WMoS4 [P-6m2]; PBE+D3(BJ) (remark: without LO-TO splitting); highest zone-center phonon: 467 cm⁻¹